| Crystal | Space group | Functional | Result |
|---|---|---|---|
| K2 Sc6 Te9 | P63/mcm | r²SCAN+rVV10 | ρ_calc 4.70 g/cm³; energy relative to the most stable decomposition products 24 meV per atom; cohesive energy per atom 4.36 eV atom⁻¹; D(EF) 0.40 per eV per atom |
| C16 Cs5 | R-3m | r²SCAN+rVV10 | ρ_calc 2.55 g/cm³; energy relative to the most stable decomposition products 19 meV per atom; cohesive energy per atom 6.12 eV atom⁻¹; D(EF) 0.36 per eV per atom |
| Mg3 S4 V1 | P-3m1 | r²SCAN+rVV10 | ρ_calc 3.06 g/cm³; energy relative to the most stable decomposition products 36 meV per atom; cohesive energy per atom 4.41 eV atom⁻¹ |
| Hf7 N6 Pt2 | P63/mmc | r²SCAN | ρ_calc 13.54 g/cm³; energy relative to the most stable decomposition products 225 meV per atom; cohesive energy per atom 7.19 eV atom⁻¹; D(EF) 0.29 per eV per atom |